Calculated properties

## trigonal Ga3Al3As5Sb (P3m1, no. 156), neutral arsenic monovacancy (site 2 of 5), cell size N_atoms = 48
PBEsol results
computed energy gap between occupied and unoccupied states: 0.000 eV

## monoclinic BaS2 (C2/c, no. 15), sulfur-site arsenic, dopant: As, 6.25%
PBEsol results
computed energy gap between occupied and unoccupied states: 0.019 eV